Relaxed structures from a DFT study of Cu on Si's site at the 30° Shockley partial in Si (Fd-3m)

They can include metastable forms and reference structures, such as a clean host or a free molecule. Learned potentials proposed many of the starting structures, and made any amorphous part.

The defect in the dipole's cell (CuSi575, charge -1), relaxed in r2SCAN:
576
Lattice="20.5541 -18.8822 0.9265 19.5229 18.8822 -0.7957 0 0 15.3992" pbc="T T T"
Si 11.984 6.651 -0.265
Si 11.992 9.031 -0.309
Si 27.568 9.818 -0.274
Si 25.38 6.67 -0.181
Si 25.361 9.018 -0.189
Si 14.234 9.809 -0.196
Si 14.26 12.175 -0.175
Si 16.549 3.531 -0.081
Si 23.222 3.53 -0.072
Si 16.499 5.887 -0.147
Si 23.17 5.882 -0.126
Si 18.724 6.667 -0.122
Si 18.706 9.023 -0.137
Si 20.93 9.807 -0.136
Si 20.94 12.163 -0.107
Si 23.16 12.949 -0.135
Si 16.502 12.953 -0.114
Si 23.195 15.306 -0.069
Si 21.016 2.74 -0.044
Si 16.561 15.313 -0.043
Si 18.802 16.106 -0.02
Si 12.379 -0.413 0.142
Si 18.915 -0.399 0.086
Si 14.551 0.388 0.071
Si 21.12 0.386 0.066
Si 12.423 -2.781 0.266
Si 25.753 -2.747 0.272
Si 28.095 -6.653 0.42
Si 10.289 -6.039 0.431
Si 10.285 -3.73 0.434
Si 30.339 -5.862 0.543
Si 30.358 -3.489 0.5
Si 8.049 -6.731 0.55
Si 5.879 -2.774 0.668
Si 32.612 -2.733 0.846
Si 5.952 -0.392 0.846
Si 3.788 0.411 0.935
Si 39.541 -0.407 1.057
Si 37.345 0.393 1.101
Si 4.062 2.766 1.159
Si 6.33 3.533 1.243
Si 32.798 -0.384 1.259
Si 6.375 5.898 1.322
Si 33.099 3.592 1.412
Si 33.124 5.932 1.464
Si 8.624 6.651 1.524
Si 30.89 2.849 1.618
Si 28.698 6.692 1.584
Si 28.687 9.035 1.617
Si 10.881 9.83 1.598
Si 9.186 -0.625 1.717
Si 10.948 2.694 1.684
Si 26.549 3.508 1.75
Si 13.135 5.88 1.687
Si 26.503 5.869 1.72
Si 15.357 9.028 1.742
Si 24.253 9.799 1.745
Si 13.172 3.516 1.767
Si 19.84 5.88 1.812
Si 15.367 6.666 1.763
Si 22.057 6.664 1.799
Si 22.037 9.017 1.786
Si 17.589 9.809 1.785
Si 24.254 12.148 1.771
Si 17.608 12.169 1.813
Si 19.837 12.954 1.827
Si 28.781 -0.396 1.892
Si 17.677 2.742 1.867
Si 24.34 2.743 1.856
Si 19.894 3.525 1.871
Si 19.889 15.311 1.898
Si 22.114 16.109 1.879
Si 15.596 -0.403 2.045
Si 22.243 -0.403 2
Si 11.246 0.367 2.039
Si 17.801 0.389 2.009
Si 24.433 0.391 1.98
Si 17.953 -16.12 2.081
Si 20.181 -15.322 2.07
Si 20.235 -12.964 2.145
Si 20.179 -3.539 2.121
Si 15.726 -2.757 2.131
Si 22.395 -2.756 2.13
Si 15.813 -12.167 2.194
Si 22.465 -12.178 2.167
Si 15.818 -9.817 2.223
Si 22.485 -9.819 2.199
Si 18.034 -9.031 2.19
Si 18.015 -6.678 2.181
Si 24.71 -6.676 2.232
Si 13.57 -5.912 2.24
Si 20.232 -5.893 2.175
Si 13.528 -3.558 2.192
Si 26.904 -3.525 2.238
Si 30.851 0.589 2.232
Si 11.385 -9.078 2.338
Si 24.718 -9.038 2.251
Si 26.941 -5.887 2.317
Si 9.171 -2.886 2.326
Si 29.132 -2.706 2.326
Si 29.201 -9.849 2.413
Si 11.375 -6.737 2.365
Si 31.459 -6.676 2.492
Si 6.944 -5.958 2.494
Si 6.963 -3.619 2.543
Si 33.706 -5.911 2.671
Si 33.757 -3.546 2.747
Si 7.256 0.366 2.695
Si 36.02 -2.777 2.82
Si 2.715 -0.404 2.852
Si 0.524 0.399 2.9
Si 36.28 -0.419 3.024
Si 34.111 0.378 3.101
Si 7.476 2.708 3.151
Si 34.19 2.758 3.288
Si 32.022 6.707 3.409
Si 9.746 3.434 3.54
Si 29.784 3.702 3.512
Si 9.751 5.827 3.484
Si 29.782 6.012 3.525
Si 11.994 9.025 3.55
Si 11.988 6.646 3.589
Si 27.583 9.802 3.57
Si 14.316 2.735 3.734
Si 27.644 2.754 3.69
Si 16.493 5.882 3.704
Si 23.179 5.883 3.721
Si 18.719 6.665 3.729
Si 25.394 6.664 3.654
Si 18.706 9.022 3.712
Si 25.369 9.016 3.654
Si 14.233 9.81 3.657
Si 20.93 9.808 3.714
Si 14.257 12.179 3.682
Si 20.946 12.166 3.74
Si 16.498 12.953 3.743
Si 23.167 12.954 3.711
Si 27.692 0.385 3.822
Si 21.022 2.741 3.805
Si 16.542 3.524 3.772
Si 23.229 3.53 3.777
Si 16.554 15.312 3.818
Si 23.216 15.311 3.775
Si 18.792 16.106 3.838
Si 18.944 -0.398 3.932
Si 25.516 -0.399 3.932
Si 21.141 0.388 3.917
Si 21.271 -16.115 3.988
Si 16.875 -15.319 4.031
Si 23.514 -15.32 4.018
Si 19.057 -2.752 4.036
Si 12.227 -0.431 4.049
Si 14.441 0.384 3.954
Si 16.912 -12.963 4.101
Si 23.573 -12.961 4.095
Si 19.132 -12.174 4.08
Si 19.144 -9.817 4.112
Si 21.368 -9.033 4.121
Si 21.351 -6.677 4.11
Si 16.903 -5.895 4.107
Si 23.577 -5.897 4.142
Si 16.85 -3.542 4.057
Si 23.526 -3.54 4.08
Si 12.417 -2.777 4.124
Si 25.746 -2.746 4.126
Si 25.816 -12.184 4.164
Si 12.506 -9.843 4.235
Si 25.843 -9.817 4.19
Si 14.711 -9.035 4.159
Si 14.693 -6.685 4.154
Si 28.084 -9.036 4.311
Si 28.093 -6.656 4.268
Si 10.246 -5.921 4.287
Si 10.227 -3.558 4.298
Si 30.342 -3.45 4.313
Si 8.047 -6.732 4.398
Si 30.333 -5.839 4.368
Si 5.92 -2.792 4.51
Si 6.131 -0.429 4.633
Si 32.631 -2.738 4.661
Si 3.924 0.393 4.739
Si 30.92 0.6 4.693
Si 39.495 -0.407 4.946
Si 32.98 -0.403 5.003
Si 37.303 0.395 5.003
Si 4.081 2.758 5
Si 6.344 3.522 5.077
Si 33.127 3.606 5.235
Si 6.384 5.892 5.164
Si 30.925 2.856 5.344
Si 33.136 5.944 5.311
Si 8.63 6.651 5.371
Si 10.874 9.849 5.443
Si 10.92 2.681 5.55
Si 13.126 5.867 5.543
Si 28.693 6.721 5.487
Si 28.687 9.056 5.492
Si 13.157 3.5 5.623
Si 26.54 3.543 5.616
Si 26.496 5.897 5.58
Si 15.361 6.659 5.614
Si 22.06 6.665 5.645
Si 15.356 9.021 5.591
Si 22.037 9.017 5.633
Si 17.59 9.804 5.635
Si 24.252 9.8 5.587
Si 24.25 12.147 5.621
Si 28.976 -0.358 5.688
Si 17.682 2.744 5.714
Si 24.341 2.746 5.709
Si 19.897 3.527 5.718
Si 19.843 5.881 5.66
Si 17.613 12.163 5.661
Si 19.843 12.952 5.674
Si 19.899 15.31 5.742
Si 22.126 16.109 5.721
Si 17.827 0.391 5.839
Si 17.951 -16.117 5.942
Si 20.179 -15.318 5.928
Si 15.632 -0.402 5.856
Si 22.245 -0.4 5.867
Si 24.439 0.393 5.851
Si 20.234 -12.96 5.999
Si 15.822 -12.159 6.041
Si 22.464 -12.171 6.02
Si 18.038 -9.026 6.043
Si 18.016 -6.673 6.036
Si 20.233 -5.89 6.029
Si 13.537 -3.558 6.043
Si 20.179 -3.535 5.975
Si 15.734 -2.756 5.976
Si 22.395 -2.753 5.986
Si 11.089 0.348 5.989
Si 15.822 -9.81 6.075
Si 22.488 -9.811 6.051
Si 24.722 -9.028 6.103
Si 24.718 -6.665 6.083
Si 13.578 -5.911 6.084
Si 26.921 -3.503 6.087
Si 11.388 -9.072 6.165
Si 11.381 -6.735 6.167
Si 26.953 -5.872 6.164
Si 29.158 -2.684 6.164
Si 29.201 -9.847 6.263
Si 31.443 -6.648 6.338
Si 6.939 -5.963 6.348
Si 9.145 -2.876 6.304
Si 6.945 -3.625 6.421
Si 33.694 -5.899 6.524
Si 33.734 -3.532 6.604
Si 7.09 0.395 6.649
Si 35.997 -2.767 6.675
Si 2.78 -0.403 6.651
Si 0.587 0.4 6.712
Si 36.165 -0.402 6.913
Si 9.14 -0.623 6.96
Si 33.962 0.418 7.004
Si 7.446 2.726 7.022
Si 34.158 2.781 7.146
Si 29.846 3.553 7.346
Si 9.744 5.834 7.339
Si 32.029 6.714 7.259
Si 9.73 3.445 7.397
Si 29.827 5.91 7.365
Si 11.982 6.654 7.437
Si 11.99 9.036 7.394
Si 27.569 9.821 7.426
Si 27.656 2.77 7.534
Si 25.377 6.685 7.503
Si 25.359 9.029 7.502
Si 14.233 9.81 7.502
Si 14.26 12.176 7.523
Si 27.844 0.424 7.631
Si 14.33 2.735 7.58
Si 16.549 3.531 7.62
Si 23.224 3.531 7.627
Si 16.499 5.887 7.554
Si 23.171 5.884 7.572
Si 18.725 6.667 7.579
Si 18.707 9.024 7.563
Si 20.931 9.807 7.564
Si 20.941 12.164 7.593
Si 23.161 12.948 7.564
Si 16.502 12.953 7.585
Si 23.196 15.305 7.631
Si 25.636 -0.384 7.748
Si 21.018 2.741 7.656
Si 16.562 15.312 7.657
Si 18.804 16.107 7.679
Si 21.287 -16.114 7.833
Si 12.378 -0.413 7.843
Si 18.927 -0.396 7.795
Si 14.549 0.387 7.774
Si 21.136 0.388 7.781
Si 16.86 -15.319 7.886
Si 23.527 -15.32 7.859
Si 23.58 -12.96 7.94
Si 19.13 -12.172 7.932
Si 16.848 -3.536 7.911
Si 23.542 -3.526 7.93
Si 19.058 -2.749 7.891
Si 16.908 -12.96 7.954
Si 25.823 -12.187 8.01
Si 19.148 -9.814 7.964
Si 25.847 -9.816 8.039
Si 14.709 -9.034 8.01
Si 21.372 -9.027 7.973
Si 14.686 -6.684 8.007
Si 21.362 -6.669 7.96
Si 16.898 -5.891 7.96
Si 23.588 -5.885 7.993
Si 12.424 -2.781 7.967
Si 25.768 -2.734 7.979
Si 12.495 -9.822 8.086
Si 28.091 -6.646 8.123
Si 10.29 -6.038 8.131
Si 10.285 -3.729 8.134
Si 28.085 -9.029 8.161
Si 8.05 -6.73 8.249
Si 30.325 -5.816 8.227
Si 30.323 -3.42 8.188
Si 5.88 -2.775 8.368
Si 32.607 -2.72 8.528
Si 5.951 -0.392 8.546
Si 3.787 0.411 8.637
Si 39.556 -0.406 8.756
Si 37.366 0.396 8.803
Si 32.849 -0.378 8.933
Si 4.062 2.767 8.861
Si 6.331 3.535 8.944
Si 6.376 5.901 9.023
Si 33.116 3.609 9.112
Si 33.136 5.947 9.165
Si 8.625 6.657 9.225
Si 30.904 2.889 9.311
Si 28.704 6.712 9.298
Si 28.691 9.05 9.323
Si 10.874 9.856 9.292
Si 9.184 -0.626 9.416
Si 10.948 2.695 9.384
Si 26.531 3.584 9.442
Si 13.134 5.881 9.386
Si 26.496 5.923 9.413
Si 15.357 9.031 9.441
Si 24.254 9.798 9.444
Si 13.172 3.517 9.466
Si 19.842 5.881 9.512
Si 15.366 6.668 9.462
Si 22.059 6.665 9.499
Si 22.038 9.017 9.485
Si 17.59 9.81 9.485
Si 24.255 12.147 9.471
Si 17.607 12.17 9.513
Si 19.837 12.954 9.527
Si 17.679 2.743 9.567
Si 24.351 2.751 9.55
Si 19.897 3.526 9.57
Si 19.888 15.312 9.598
Si 22.114 16.107 9.58
Si 15.597 -0.401 9.746
Si 22.309 -0.39 9.7
Si 28.823 -0.324 9.658
Si 11.243 0.367 9.739
Si 17.802 0.39 9.71
Si 24.527 0.401 9.684
Si 17.96 -16.117 9.785
Si 20.186 -15.318 9.772
Si 20.239 -12.96 9.847
Si 20.197 -3.527 9.826
Si 15.728 -2.755 9.832
Si 22.42 -2.742 9.841
Si 15.823 -12.156 9.895
Si 22.469 -12.172 9.868
Si 15.826 -9.807 9.925
Si 22.491 -9.811 9.901
Si 18.042 -9.022 9.892
Si 18.024 -6.669 9.883
Si 24.721 -6.661 9.936
Si 13.572 -5.908 9.941
Si 20.243 -5.882 9.878
Si 13.529 -3.554 9.893
Si 30.919 0.623 9.854
Si 11.389 -9.068 10.041
Si 24.724 -9.026 9.953
Si 26.952 -5.864 10.022
Si 26.922 -3.496 9.951
Si 9.171 -2.886 10.026
Si 29.201 -9.84 10.115
Si 11.377 -6.73 10.066
Si 29.138 -2.654 10.055
Si 31.446 -6.639 10.188
Si 6.944 -5.959 10.195
Si 6.962 -3.62 10.243
Si 33.703 -5.904 10.364
Si 33.75 -3.543 10.438
Si 7.255 0.366 10.395
Si 36.016 -2.774 10.514
Si 2.715 -0.405 10.555
Si 0.524 0.4 10.605
Si 36.296 -0.419 10.719
Si 34.129 0.372 10.797
Si 7.476 2.708 10.851
Si 34.189 2.75 10.989
Si 32.031 6.716 11.111
Si 9.746 3.436 11.239
Si 29.798 3.711 11.222
Si 9.751 5.828 11.183
Si 29.797 6.018 11.233
Si 11.992 9.034 11.241
Si 11.987 6.652 11.284
Si 27.583 9.804 11.277
Si 14.316 2.736 11.432
Si 27.628 2.85 11.361
Si 16.494 5.883 11.403
Si 23.18 5.883 11.42
Si 18.72 6.665 11.429
Si 25.392 6.672 11.365
Si 18.706 9.023 11.411
Si 25.368 9.021 11.359
Si 14.231 9.816 11.354
Si 20.93 9.808 11.413
Si 14.252 12.185 11.38
Si 20.945 12.165 11.44
Si 16.495 12.955 11.441
Si 23.168 12.951 11.412
Si 21.027 2.743 11.503
Si 16.542 3.525 11.47
Si 23.234 3.53 11.476
Si 16.548 15.314 11.516
Si 23.216 15.309 11.476
Si 18.788 16.107 11.537
Si 18.958 -0.395 11.624
Si 21.162 0.39 11.605
Si 27.821 0.547 11.613
Si 21.273 -16.114 11.69
Si 16.872 -15.319 11.732
Si 23.515 -15.318 11.719
Si 19.061 -2.749 11.734
Si 12.226 -0.43 11.748
Si 25.642 -0.341 11.663
Si 14.438 0.385 11.652
Si 16.914 -12.963 11.803
Si 23.576 -12.957 11.796
Si 19.134 -12.17 11.781
Si 19.15 -9.811 11.814
Si 21.375 -9.022 11.822
Si 21.368 -6.662 11.812
Si 16.906 -5.892 11.807
Si 23.597 -5.871 11.847
Si 16.853 -3.54 11.756
Si 23.573 -3.508 11.79
Si 12.416 -2.777 11.824
Si 25.818 -12.178 11.865
Si 12.512 -9.837 11.937
Si 25.849 -9.808 11.891
Si 14.715 -9.03 11.86
Si 14.696 -6.681 11.854
Si 25.805 -2.697 11.856
Si 28.086 -9.02 12.013
Si 28.103 -6.634 11.975
Si 10.246 -5.919 11.989
Si 10.226 -3.557 11.998
Si 8.047 -6.731 12.102
Si 30.334 -5.797 12.076
Si 30.333 -3.394 12.073
Si 5.919 -2.793 12.21
Si 6.131 -0.43 12.334
Si 30.849 0.466 12.257
Si 32.639 -2.742 12.358
Si 3.923 0.393 12.441
Si 32.958 -0.407 12.672
Si 39.487 -0.406 12.65
Si 37.292 0.394 12.71
Si 4.081 2.758 12.699
Si 6.344 3.523 12.777
Si 33.082 3.558 12.93
Si 6.385 5.892 12.863
Si 30.887 2.731 13.027
Si 33.117 5.907 13.009
Si 8.63 6.652 13.069
Si 10.876 9.848 13.139
Si 10.921 2.681 13.248
Si 13.125 5.87 13.239
Si 28.696 6.709 13.194
Si 28.688 9.047 13.197
Si 13.157 3.502 13.32
Si 26.541 3.545 13.331
Si 26.496 5.895 13.292
Si 15.36 6.66 13.312
Si 22.061 6.664 13.345
Si 15.355 9.024 13.288
Si 22.036 9.016 13.334
Si 17.589 9.805 13.334
Si 24.253 9.796 13.295
Si 24.25 12.145 13.325
Cu 28.997 -0.326 13.396
Si 17.683 2.744 13.412
Si 24.341 2.747 13.411
Si 19.899 3.527 13.417
Si 19.844 5.881 13.359
Si 17.611 12.165 13.359
Si 19.841 12.952 13.374
Si 19.895 15.31 13.44
Si 22.123 16.108 13.42
Si 15.632 -0.402 13.55
Si 17.828 0.391 13.528
Si 24.448 0.394 13.544
Si 17.948 -16.118 13.643
Si 20.177 -15.317 13.628
Si 22.252 -0.399 13.557
Si 20.236 -12.957 13.699
Si 15.806 -12.178 13.741
Si 22.467 -12.165 13.72
Si 22.496 -9.802 13.75
Si 18.032 -9.034 13.742
Si 18.014 -6.679 13.734
Si 20.232 -5.892 13.727
Si 13.535 -3.559 13.741
Si 20.182 -3.536 13.672
Si 15.733 -2.756 13.673
Si 22.398 -2.751 13.683
Si 11.089 0.348 13.689
Si 15.815 -9.824 13.774
Si 24.732 -9.011 13.802
Si 24.743 -6.64 13.785
Si 13.576 -5.912 13.783
Si 27.016 -3.43 13.815
Si 11.387 -9.074 13.866
Si 11.38 -6.737 13.868
Si 26.98 -5.82 13.87
Si 29.202 -9.846 13.96
Si 31.445 -6.652 14.032
Si 6.938 -5.962 14.049
Si 9.145 -2.875 14.004
Si 29.274 -2.553 13.983
Si 6.945 -3.624 14.121
Si 33.692 -5.898 14.227
Si 33.733 -3.532 14.306
Si 7.092 0.395 14.349
Si 35.993 -2.768 14.376
Si 2.776 -0.404 14.352
Si 0.582 0.399 14.414
Si 36.127 -0.401 14.614
Si 9.142 -0.622 14.66
Si 33.907 0.407 14.704
Si 7.447 2.726 14.721
Si 34.14 2.767 14.842
Si 29.824 3.473 15.033
Si 9.744 5.833 15.036
Si 32.013 6.688 14.955
Si 9.731 3.444 15.095
Si 29.819 5.851 15.062
Si 27.763 0.279 15.237
Si 27.641 2.66 15.22
Si 14.33 2.736 15.278
Si 21.285 -16.115 15.532
Si 25.561 -0.399 15.486
Si 16.845 -15.327 15.584
Si 23.526 -15.321 15.558
Si 23.58 -12.961 15.638
Si 19.124 -12.179 15.631
Si 16.842 -3.541 15.607
Si 23.533 -3.541 15.625
Si 19.051 -2.753 15.585
Si 16.9 -12.969 15.652
Si 25.822 -12.189 15.708
Si 19.143 -9.822 15.662
Si 25.847 -9.819 15.736
Si 14.7 -9.046 15.708
Si 21.367 -9.034 15.671
Si 14.681 -6.693 15.705
Si 21.355 -6.678 15.657
Si 16.892 -5.897 15.658
Si 23.58 -5.895 15.689
Si 12.487 -9.842 15.784
Si 28.084 -9.034 15.858
